Calculated properties

[r2SCAN+rVV10] isolated Rh adatom on Rh(111) with in-surface Ir at a concentration of 1/4 ML (remark: this method missed its lab check on metal adatoms; the slab's magnetism may be an artefact; the added element's arrangement is assumed): adsorption energy relative to the free atom (negative = bound) = -4.373 eV
[r2SCAN+rVV10] single Ru adatom on 3% biaxially tensile-strained Ir(111) (remark: this method missed its lab check on metal adatoms; the program warned about an electronic state; functionals disagree on its spin): adsorption energy relative to the free atom (negative = bound) = -5.385 eV
[RPBE] isolated Cu adatom on Mo(110) whose top layer contains Ru at a fraction of 1/4 (remark: the same calculation in r2SCAN+rVV10 missed its lab check on metal adatoms; the added element's arrangement is assumed): adsorption energy relative to the free atom (negative = bound) = -2.959 eV
[r2SCAN+rVV10] isolated Mo adatom on W(110) whose top layer contains Sn at a fraction of 1/4 (remark: this method missed its lab check on metal adatoms; the added element's arrangement is assumed): adsorption energy relative to the free atom (negative = bound) = -4.314 eV
[RPBE] isolated Ag_ad on θ-TaN(0001) (clean, Ta termination) (remark: the same calculation in r2SCAN+rVV10 missed its lab check on metal adatoms): adsorption energy relative to the free atom (negative = bound) = -2.589 eV
[r2SCAN+rVV10] lone Ta ad-atom on Ti(0001) (remark: this method missed its lab check on metal adatoms): adsorption energy relative to the free atom (negative = bound) = -6.001 eV
[r2SCAN+rVV10] a single Cu adatom on Cu(100) with Ti in a quarter of its top layer (remark: this method missed its lab check on metal adatoms; the added element's arrangement is assumed): adsorption energy relative to the free atom (negative = bound) = -3.607 eV
[RPBE] individual Cu adatom on Ru(0001) in the presence of 0.25 ML of coadsorbed O (remark: the same calculation in r2SCAN+rVV10 missed its lab check on metal adatoms; the added element's arrangement is assumed): adsorption energy relative to the free atom (negative = bound) = -2.348 eV
[r2SCAN+rVV10] isolated Ru adatom on Ta(110) whose top layer contains Pd at a fraction of 1/4 (remark: this method missed its lab check on metal adatoms; the added element's arrangement is assumed): adsorption energy relative to the free atom (negative = bound) = -6.269 eV
[r2SCAN+rVV10] isolated Co adatom on Co(0001) with in-surface Al at a concentration of 1/4 ML (remark: this method missed its lab check on metal adatoms; the added element's arrangement is assumed): adsorption energy relative to the free atom (negative = bound) = -3.866 eV
[r2SCAN+rVV10] lone H ad-atom on Ni(111) (remark: not checked against measurements): adsorption energy relative to the free atom (negative = bound) = -2.960 eV
[DFT-PBEsol] a single Cl adatom on graphene (remark: not checked against measurements): adsorption energy relative to the free atom (negative = bound) = -0.904 eV
[HSE06+D3(BJ)//r2SCAN+rVV10] single B adatom on monolayer MoS₂ (remark: not checked against measurements; the adatom is metastable, as it's lower once it enters or rearranges the surface): adsorption energy relative to the free atom (negative = bound) = -2.867 eV
[rev-vdW-DF2] single Mo adatom on monolayer MoSe₂ (remark: the same calculation in r2SCAN+rVV10 missed its lab check on metal adatoms; functionals disagree on its spin): adsorption energy relative to the free atom (negative = bound) = -1.220 eV
[rev-vdW-DF2] a single Zn adatom on bare GaN(10-10) (remark: the same calculation in r2SCAN+rVV10 missed its lab check on metal adatoms): adsorption energy relative to the free atom (negative = bound) = -0.843 eV
[rev-vdW-DF2] a single Mo adatom on bare WC(0001), ending in W (remark: the same calculation in r2SCAN+rVV10 missed its lab check on metal adatoms): adsorption energy relative to the free atom (negative = bound) = -5.403 eV
[HSE06+D3(BJ)//r2SCAN+rVV10] W/InP(110) (single adatom, bare surface) (remark: the same calculation in r2SCAN+rVV10 missed its lab check on metal adatoms; the adatom is metastable, as it's lower once it enters or rearranges the surface; it lies within the top layers, so is no ordinary adatom; the program warned about an electronic state): adsorption energy relative to the free atom (negative = bound) = -4.113 eV
[HSE06+D3(BJ)//r2SCAN+rVV10] Zn (isolated adatom) on ZrO₂ (monoclinic, bare (1̄11) face) (remark: the same calculation in r2SCAN+rVV10 missed its lab check on metal adatoms): adsorption energy relative to the free atom (negative = bound) = -0.431 eV
[RPBE] Ru/NiAl(110) (single adatom, bare surface) (remark: the same calculation in r2SCAN+rVV10 missed its lab check on metal adatoms): adsorption energy relative to the free atom (negative = bound) = -3.900 eV
[HSE06+D3(BJ)//r2SCAN+rVV10] single Ga_ad on bare, dimerized Si(100) (buckled, p(2×2)) (remark: the same calculation in r2SCAN+rVV10 missed its lab check on metal adatoms; D3's coefficients switch near this geometry; may depend on the cell and k-mesh): adsorption energy relative to the free atom (negative = bound) = -2.768 eV
[r2SCAN+rVV10] single Cu adatom on monolayer WSe₂ (remark: this method missed its lab check on metal adatoms): adsorption energy relative to the free atom (negative = bound) = -1.320 eV